crystal & symmetry & system & method & remark & result \\
\hline
amorphous InGaZnO4 (cooled at 270 K/ps) & - & O atom (bonded to 1 In, 1 Ga and 2 Zn at 1.91 to 2.37 Å), defect-free, quenched sample 4 & r2SCAN with semicore states & such values missed their lab check; a learned potential made the glass & ¹⁷O QCC (C_Q) 5.38 MHz \\
α-quartz SiO$_{2}$(0001) with 9.7 × 10¹⁴ F atoms/cm² & - & etch step (*O)SiF3 + HF(g) + H2O(g) → *OH + H2O(g) + SiF4(g) (HF breaking the last Si-O back bond, with H2O as the proton's relay; once the site has reacted with 1 HF), supercell cross-section 1.44 nm² & RPBE//r2SCAN+rVV10 & not checked against measurements & coadsorption energy E$_{coads}$ of both reactant molecules (negative = bound) -0.27 eV; net energy change from isolated reactants to isolated products -0.72 eV; energy of the adsorbed products relative to the separated reactants -0.77 eV; energy to remove the two co-adsorbed product molecules to the gas phase 0.05 eV \\
the gas-phase abstraction SiH(CH3)3 + O → Si(CH3)3 + OH & - & - & PW6B95-D3(BJ)//ωB97X-D3(BJ) & - & ΔH$_{rxn}$ at 298 K -37.1 kJ/mol \\
amorphous In$_{2}$O$_{3}$ & - & In atom (bonded to 6 O; to 7 O without the defect; 3.52 Å from the defect) at an O vacancy (charge +2; the missing O was bonded to 3 In; nearest metals In at 2.1 Å, In at 2.5 Å, In at 3.3 Å, In at 3.4 Å and In at 3.5 Å) & r2SCAN meta-GGA & not checked against measurements; a learned potential made the glass; includes a lasting rearrangement of the glass; without the cell's charged background, about 0.2 eV higher per unit of positive charge; with the core hole its sign may differ & initial-state In 1s core-level shift (CLS) from the mean In binding energy in the defect-free film 0.23 eV; initial-state In 1s core-level binding energy shift relative to the same atom in the defect-free structure 0.22 eV \\
a-Ta$_{2}$O$_{5}$ & - & reaction Ta-O + H2O → Ta-OH + H-O of one molecule with one Ta-O bond, at a typical Ta–O–Ta linkage of 141°, breaking bond 1.81 Å, target Ta bonded to 5 O, leaving O to 2 Ta & transition-state theory on r2SCAN+rVV10 & not checked against measurements; a learned potential made the glass; other bonds change too; includes the molecule's move from another atom, where it may react more easily; the attacked bond doesn't fully break; no tunnelling or back reaction & pre-exponential factor including the ZPE term at 25 °C (log10 of the value in s⁻¹) 14.8; pre-exponential factor including the ZPE term at 400 °C (log10 of the value in s⁻¹) 14.0; pre-exponential factor including the ZPE term at 900 °C (log10 of the value in s⁻¹) 13.8 \\
pre-reaction complex of the gas-phase ligand exchange TaF$_{5}$ + SiH$_{2}$Cl$_{2}$ → TaHF$_{4}$ + SiHCl$_{2}$F & - & in the singlet electronic state & PW6B95-D3(BJ)//ωB97X-D3(BJ) & not checked against measurements & enthalpy change from the free reactants at 298 K -30.5 kJ/mol \\
phosphorus–cobalt neutral-atom pair in isolation & - & b = 0 trajectory on the lowest electronic state found, as a function of relative translational energy & scalar-relativistic Hartree-Fock & not checked against measurements & minimum internuclear distance at a collision energy of 1000 eV 0.4636 Å; minimum internuclear distance at a collision energy of 3000 eV 0.3082 Å \\
chlorine substituting for oxygen in amorphous indium gallium zinc oxide (In:Ga:Zn = 1:1:2) & - & charge +1, as a chloride ion, with Cl bonded to Zn at 2.47 Å, In at 2.53 Å, In at 2.60 Å, Zn at 2.67 Å & r2SCAN meta-GGA & a learned potential made the glass & highest harmonic frequency from a partial Hessian of the defect atoms only 247 cm-1; net atomic charge of that Cl from Bader analysis -0.65 e \\
gas-phase dissociative ionization e⁻ + NbO(OMe)2 → Nb(OMe)2⁺ + O + 2 e⁻ & - & - & r2SCAN-D4//ωB97X-D3(BJ) & not checked against measurements & thermochemical threshold at 0 K 14.27 eV \\
clean α-Al$_{2}$O$_{3}$(0001) & - & Cl atom (in Cl3Hf; bonded to Hf, and to Al of the surface; Cl-Hf 2.60 Å, Cl-surface Al 2.24 Å) of the adsorbed product of the step HfCl4 → HfCl3* + Cl*, 0.73 nm⁻² coverage & r2SCAN+rVV10 & the product may have lower forms & height relative to the topmost heavy atom of the surface before adsorption 2.5 Å \\
Ba-doped antipolar orthorhombic Pbca Hf$_{0.5}$Zr$_{0.5}$O$_{2}$ with 9.38% Ba on the cation sites and 4.69% charge-compensating O vacancies on the O sites & - & stress-free, Zr$_{15}$Hf$_{14}$Ba$_{3}$O$_{61}$ SQS supercell, one configuration & r2SCAN meta-GGA & not checked against measurements & min(a$_{pc}$, b$_{pc}$, c$_{pc}$) 5.090 Å; intermediate pseudo-cubic cell parameter 5.164 Å; longest pseudocubic lattice parameter 5.299 Å \\
gaseous Al(C2H5)3 & - & - & PBE0-D3(BJ) & - & distance from the Al center to the coordinated C atom 1.967 Å; IAO charge on the central Al 1.12 e; net Bader charge on the Al center 2.27 e \\
rhombohedral AlF$_{3}$ & - & Mo interstitial & DD-RSH-CAM & - & nearest-neighbour Mo–F distance, charge state -1 2.06 Å; nearest-neighbour Mo–F distance, charge state -3 2.09 Å \\
ScSi & Cmcm & nitrogen displaced off-center from the silicon lattice site & LAK + defect scattering theory & not checked against measurements & average residual resistivity per at.% over crystal directions, dilute limit 55.6 μΩ cm per at.% \\
Si(110) surface with all other sites capped by H & - & band of the Si-H stretch of SiH bonded to three Si (2 modes per cell) at the reacting site after the step SbH3(g) → SbH2* + H* (at two bonded surface atoms (bare Si and bare Si)), supercell cross-section 1.3 nm² & r2SCAN+rVV10 & the product may have lower forms & intensity-weighted centroid of the harmonic frequencies 2143 cm-1; fundamental frequency in the Morse oscillator model 2063 cm-1; harmonic freq. (deuterated, H → D) 1541 cm-1 \\
gas-phase reaction CpH → Cp + H & - & - & ωB97M(2)//PBE0-D3(BJ) & - & enthalpy of reaction at 298 K 345.8 kJ/mol \\
aluminum–selenium neutral-atom pair in isolation & - & classical trajectories on the repulsive branch of the lowest potential curve found, at the stated c.m. energy & scalar-relativistic r2SCAN & not checked against measurements & momentum transfer cross-section σ$_{mt}$ at a collision energy of 100 eV 3.31 Å²; momentum transfer cross-section σ$_{mt}$ at a collision energy of 300 eV 1.89 Å² \\
surface reaction Mo(OH)Cl(ads) → Mo(OH)(ads) + Cl(ads) on the Mo/N-terminated (001) plane of β-Mo$_{2}$N & - & - & harmonic transition-state theory on rev-vdW-DF2 & this method missed its lab check on barriers & log10 k$_{fwd}$ (s⁻¹) at 200 °C 6.0; log10 k$_{fwd}$ (s⁻¹) at 300 °C 7.4; log10 k$_{fwd}$ (s⁻¹) at 400 °C 8.4; log10 of the reverse rate constant in s⁻¹ at 300 °C, per site at unit coverages 9.3 \\
dissociative electron ionisation of an isolated CoF(CO) molecule into CoF⁺, neutral CO and 2 outgoing electrons & - & - & r2SCAN-D4//ωB97X-D3(BJ) & not checked against measurements & thermochemical threshold at 0 K 11.27 eV \\
a-InGaZnO (In:Ga:Zn = 5:1:3) & - & In atom (bonded to 4 O; to 5 O without the defect; 3.86 Å from the defect) at an O vacancy holding one H (charge -1; as H on metal; the missing O was bonded to 3 In and 1 Zn; nearest metals In at 1.9 Å, Zn at 2.3 Å, In at 2.3 Å, In at 2.5 Å and In at 3.7 Å) & r2SCAN meta-GGA & not checked against measurements; a learned potential made the glass; it may ionize in a larger cell; metals trap two of the electrons, and in HSE06 such forms are almost never as stable as charge +1; without the cell's charged background, about 0.2 eV higher per unit of positive charge; with the core hole its sign may differ & initial-state In 1s core-level shift (CLS) from the mean In binding energy in the defect-free film 0.45 eV; initial-state In 1s core-level binding energy shift relative to the same atom in the defect-free structure -0.10 eV \\
rutile SnO$_{2}$ & - & pair made of a vacancy on the O sublattice and a Zn substitutional on Sn, charge 0, atom: Sn with 5 O at 1.95 to 2.04 Å, 2.3 Å from the defect & PBEsol ΔSCF on r2SCAN geometries & such values missed their lab check, which had only other elements & Sn 3d core-electron binding energy shift (ΔCEBE) relative to the pristine lattice 0.52 eV \\
elementary step CH$_{2}$CHCHCH$_{2}$* + O* → CH$_{2}$CHCCH$_{2}$* + OH* on Mo(110) & - & - & r2SCAN+rVV10//rev-vdW-DF2 & not checked against measurements & reaction energy E$_{rxn}$, non-interacting separate adsorbates 0.55 eV \\
Ru (0001), bare & - & reaction RuO4 → RuO3* + O* at a full inhibitor layer of ethanol (bound by EtOH → C2H5O* + ½ H2; 5.7 per nm²), less one molecule per cell,, lateral cell area 1.57 nm², under 10 Pa of gas & transition-state theory on rev-vdW-DF2//r2SCAN+rVV10 & not checked against measurements; an unconfirmed saddle; other bonds change too; the inhibitors move aside, over an unknown barrier; with estimated vibrations & decadic logarithm of the reverse reaction rate constant, k in s⁻¹, at 250 °C 9.4; log10 of the probability of reaction per gas-surface collision at 250 °C 0.0 \\
a-InGaZnO (In:Ga:Zn = 2:2:1) & - & O atom (bonded to 2 Ga and 1 Zn at 1.80 to 1.92 Å), defect-free quenched configuration #7 & r2SCAN with semicore states & such values missed their lab check; a learned potential made the glass & ¹⁷O QCC (C_Q) 4.98 MHz \\
the gas-phase dissociative ionization e⁻ + Cu(OH)(dmap) → Cu(OH) + dmap⁺ (rearranged) + 2 e⁻ & - & dmap: 1-dimethylamino-2-propoxo & B2GP-PLYP-D3(BJ)//ωB97X-D3(BJ) & not checked against measurements & thermochemical threshold at 0 K 7.53 eV \\
otherwise H-covered Si(001) with a (2×1) reconstruction & - & reaction Si2H6(g) → SiH3* + SiH3* (dissociative adsorption; SiH3 goes to the Si atom and SiH3 to the Ge atom) at the two atoms of one dimer (bare Si and bare Ge), periodic surface cell, 2.36 nm² & HSE06-D3(BJ)//r2SCAN+rVV10 & not checked against measurements & adsorption energy before reaction, E(adsorbed) − E(separated) -0.70 eV; reaction energy relative to the separated reactants -2.60 eV \\
gaseous CrBr2⁺ & - & quartet, cation of: chromium dibromide & B2GP-PLYP-D3(BJ)//ωB97X-D3(BJ) & spin-contaminated & quartet-to-sextet electronic energy change 0.51 eV \\
SiClI2 adsorbed on Si-terminated C54-TiSi2(111) & - & - & optB88-vdW//rev-vdW-DF2 & the same calculation in rev-vdW-DF2 missed its lab check & formation energy (gas-phase reference states: HCl, SiH$_{4}$, HI, H$_{2}$) -3.44 eV \\
baddeleyite-type HfO$_{2}$ & - & pair made of a N substitutional on O and a F substitutional on O, charge -1, spin 1/2, on the O site with 4 Hf at a mean 2.20 Å and the O site with 3 Hf at a mean 2.08 Å, about C1 symmetry, nucleus: Hf with 7 O at 2.05 to 2.26 Å, 5.65 Å from the atom with the most spin & HSE06 hybrid DFT & hardly checked against measurements for such a metal; the orbital term is left out, and may be large; the isotropic part lacks core polarization & isotropic hyperfine coupling constant of ¹⁷⁷Hf 18.1 MHz; ¹⁷⁷Hf dipolar HFC A$_{dip}$ (A∥ = A$_{iso}$ + 2A_dip) -0.46 MHz \\
bare CoSi2(111), ending in a Si-Co-Si trilayer & - & Si atom (in H7NSi3; bonded to 2 H and N, and to Co of the surface; one of 2 alike) of reacted trisilylamine (split into H7NSi3 (on Co and Si), H (on Co) and H (on Co and Si)), coverage 0.91 per nm² & RPBE ΔSCF on r2SCAN+rVV10 geometries & not checked against measurements; other products may be lower & Si 2p3/2 binding energy shift relative to Si bonded to 3 H and N in gas-phase SiH$_{3}$(NSi$_{2}$H$_{6}$), with the work function of the adsorbate-free surface added -1.66 eV \\
hydrogenated amorphous SiCN with 21 atomic percent hydrogen (simulated as Si$_{46}$N$_{32}$C$_{26}$H$_{28}$) & - & reaction Si-H + H2O → Si-OH + H2 of one molecule with one Si-H bond, at a representative 1.48 Å Si–H bond, with the attacked Si coordinated by 1 H, 1 N and 2 C, and the leaving H by 1 Si & PBE0-D3(BJ) on r2SCAN+rVV10 geometries & barely checked against measurements; the glass is a bond-switching model; this glass's gap and easiest reactions may be those of defects; probably about 0.2 eV too low, to judge by coupled cluster on molecules & reaction barrier measured from the free molecule and the empty glass 1.31 eV; reaction barrier measured from the molecule's most stable state beside the bond 1.80 eV \\
NiCl$_{2}$(10$\bar{1}$4) slab & - & top Ni atom (originally bonded to 5 Cl) carrying 1 OH (the surface has 1 Cl fewer), 1.44 nm^2 surface supercell & r2SCAN+rVV10 & - & Bader net atomic charge (NAC) of Ni 1.16 e; total ligand charge from Bader analysis -0.60 e; outward atomic displacement of Ni -0.18 Å; smallest bond length linking the nickel atom to the surface 2.31 Å; number of remaining Ni–surface bonds 4 \\